First-principles data

Q: What does BLYP give for the monoclinic BaLaAgS3 (0 1 0) surface [P2_1/m, No. 11] (6.4 Å film) (remark: doubtful: it includes the strain energy of another functional's geometry)?
A: The surface energy is 0.62 J/m².

Q: What does r²SCAN give for the monoclinic In8Sn3 (1 0 0) surface [C2/m, No. 12] (15.3 Å film) (remark: doubtful: the cells may differ in a second way, such as a distortion that only some of them made, so their differences needn't come from the stated change)?
A: The surface energy is 0.34 J/m².

Task: estimate the PET-OMat-S (machine-learned potential) result for the tetragonal YZrN2 (1 1 0) surface [P4/mmm, No. 123] (9.4 Å film).
Answer: surface energy 0.97 J/m²

Q: What does HSE give for the hexagonal La3Co3Bi (0001) surface [P6_3/m, No. 176] (6.3 Å film) (remark: doubtful: it includes the strain energy of another functional's geometry)?
A: The surface energy is 1.40 J/m².

Q: What does PET-OMat-S (machine-learned potential) give for the trigonal Ta2C (10-10) surface [P-31m, No. 162] (7.8 Å film)?
A: The surface energy is 3.13 J/m².

Task: estimate the r²SCAN result for the tetragonal CaTiIr2Ge (1 0 0) surface [I-4m2, No. 119] (4.0 Å film).
Answer: surface energy 1.50 J/m²

Task: estimate the SG4 result for the (10-10) surface of Sc3Pt2Ag3 [P-62m] (18.8 Å film) (remark: doubtful: it includes the strain energy of another functional's geometry).
Answer: surface energy 1.87 J/m²

Q: What does r²SCAN give for the tetragonal V7Co (1 0 0) surface [I4/mmm, No. 139] (4.1 Å film)?
A: The surface energy is 2.79 J/m².